[DFT-PBEsol] ordered Ga₀.₅In₀.₂₅Al₀.₂₅P (space group P3m1): theoretical band gap = 0.84 eV
[WC] intermetallic MnFe₂Ni₉ (space group P3̄m1), (0001)-plane biaxial strain: +0.75%: density of states within about 0.4 eV of the Fermi level = 0.835 states/eV per atom, spin polarisation near the Fermi level = -33.81 %, largest spin moment on one atom = 3.119 μB
[DFT-r2SCAN] ordered InTe₀.₂₅Se₀.₅S₀.₂₅ (space group Fmm2), -3% (001) biaxial strain, out-of-plane dimension fixed: energy relative to the unstrained cell = 12.95 meV/atom, mean in-plane stress, positive in tension = -2.516 GPa
[DFT-r2SCAN] ordered CdS₀.₅Se₀.₅ (space group P6̄m2), (0001)-plane biaxial strain: -1.2%: energy relative to the unstrained cell = 2.910 meV/atom, mean in-plane stress, positive in tension = -1.562 GPa